With DFT (LDA), we obtain for Zr2ScFe3Pt6 (space group No. 12) (remark: doubtful: it includes the strain energy of another functional's geometry) an alloy formation enthalpy from the P4/mmm parent compounds ScFePt2 and ZrFePt2 of -5.813 meV/atom.